## monoclinic Lu2 O5 Zn2 [C2/m, no. 12]
r²SCAN results
formation energy from the elements: -2.8 eV per atom

## monoclinic Cr2 Ni2 Se5 [C2/m, no. 12]
r2SCAN+rVV10 results
formation energy from the elements: -0.6 eV per atom

## Pb2F3 [Pm]
r2SCAN+rVV10 results
formation energy from the elements: -2.3 eV per atom

## monoclinic LiFeAsO4 (lithium iron arsenate) [Pc, no. 7]
r2SCAN+U results
formation energy from the elements: -1.7 eV per atom

## Y2Zr2O7 [Cm]
r²SCAN results
formation energy from the elements: -3.8 eV per atom
experimental value: Y2Zr2O7 (Fm-3m): formation enthalpy -985.18 kcal/mol (298 K)

## triclinic C1 Ga7 [P-1, no. 2]
r²SCAN results
formation energy from the elements: 0.0 eV per atom

## Ga6B [P-1]
r²SCAN results
formation energy from the elements: 0.1 eV per atom

## triclinic Co5 P2 Si1 [P1, no. 1]
r2SCAN+rVV10 results
formation energy from the elements: -0.4 eV per atom

## tetragonal Hf1 P1 Zn1 [P4/nmm, no. 129]
r2SCAN+rVV10 results
formation energy from the elements: -0.8 eV per atom

## monoclinic Pt1 Se2 Sr1 [P2_1/c, no. 14]
r²SCAN results
formation energy from the elements: -1.3 eV per atom

## monoclinic Al1 Au1 O6 W1 [P2_1/m, no. 11]
r²SCAN results
formation energy from the elements: -1.9 eV per atom

## trigonal Al1 Li1 Se6 Zn4 [P3, no. 143]
r2SCAN+rVV10 results
formation energy from the elements: -1.0 eV per atom